Computed values

F on O's site in amorphous InGaZnO4, at an O site originally bonded to Ga at 1.84 Å, Zn at 1.96 Å, In at 2.19 Å, Fermi level at the conduction band minimum, against ½F2 and ½O2 by HISS (remark: a learned potential made the glass; not checked against measurements; one site in one model) → charged-state formation energy (q = +1) -0.62 eV, charged-state formation energy (q = -1) 1.52 eV
NH2N on the (211) surface of iridium by r²SCAN+rVV10//rev-vdW-DF2 (remark: the same calculation in rev-vdW-DF2 missed its lab check) → formation energy with NH3(g) and H2(g) as reference states 0.54 eV
SiBr3 adsorbed on Mo(321) by optB88-vdW//rev-vdW-DF2 (remark: the same calculation in rev-vdW-DF2 missed its lab check; some starts fell apart, so it may be short-lived) → reaction energy to form it from the gases HBr, SiH4 and H2 -4.37 eV
CH2NH2 on the (0001) surface of ruthenium by RPBE//rev-vdW-DF2 (remark: the same calculation in rev-vdW-DF2 missed its lab check) → reaction energy to form it from the gases CH4, NH3 and H2 1.11 eV
Mo(CO)4 adsorbed on Si-terminated hexagonal MoSi2(10-11) by RPBE//rev-vdW-DF2 (remark: the same calculation in rev-vdW-DF2 missed its lab check) → E_f (vs. Mo(s), CH4(g), H2O(g), H2(g)) 7.62 eV
N_O defect in a-In-Zn-O (In/Zn = 5/1), site: O, original coordination: 2 Zn (1.87, 1.91 Å) + 1 In (2.03 Å), Fermi level: CBM, reference states: ½N2 and ½O2 by HSE06 (relaxed in HSE06) (remark: a learned potential made the glass; not checked against measurements, and a related check on crystals missed; one site in one model) → charged-state formation energy (q = +1) 4.70 eV, charged-state formation energy (q = 0) 4.53 eV, charged-state formation energy (q = -1) 4.51 eV
O_i in a-In-Ga-O (In:Ga = 1:1), site that forms a peroxide in charge state 0, with one O bonded to Ga at 1.90 Å and In at 2.18 and 2.53 Å and the other to In at 2.13 and 2.43 Å, EF at the CBM, referenced to ½O2 by r2SCAN (remark: a learned potential made the glass; not checked against measurements, and a related check on crystals missed; a single hole may be bound too weakly; one site in one model) → charged-state formation energy (q = -1) 0.22 eV
cyclo[CH(O)CHCHCHCHCH] adsorbed on Rh(211) by RPBE//rev-vdW-DF2 (remark: the same calculation in rev-vdW-DF2 missed its lab check) → reaction energy to form it from the gases H2O, CH4 and H2 7.64 eV
Ni/Si-terminated NiSi(111) with adsorbed CH2CC by optB88-vdW//rev-vdW-DF2 (remark: the same calculation in rev-vdW-DF2 missed its lab check) → formation energy with CH4(g) and H2(g) as reference states 3.76 eV
N/Ti-terminated TiN(100) with adsorbed TiHF by r²SCAN+rVV10//rev-vdW-DF2 (remark: the same calculation in rev-vdW-DF2 missed its lab check) → formation energy from bulk Ti and gaseous HF -1.89 eV
adsorbed CH3N on Al-terminated RuAl(100) by RPBE//rev-vdW-DF2 (remark: the same calculation in rev-vdW-DF2 missed its lab check) → reaction energy to form it from the gases CH4, NH3 and H2 1.37 eV